Compound & Symmetry & Functional & Remark & Result \\
\hline
hexagonal Hf$_{4}$LiB$_{6}$ & P-6m2 & r2SCAN meta-GGA & the magnetic order is undecided & net moment 0.05 μB/atom \\
HfTi2N4 & Pnma & r2SCAN meta-GGA & - & volume 10.4 Å³/atom \\